Calculated properties

We ran r²SCAN + one-dimensional multiphonon theory with HSE06 coupling on Re replacing Hf in monoclinic hafnium oxide (total magnetic moment 1 μB for q = +2 and 2 μB for q = +1) (remark: the host also self-traps holes; such values missed their lab check badly, and real capture can be far faster) and found that its hole capture cross section by direct multiphonon emission at 300 K for the defect in charge state +1 is 4.5e-19 cm².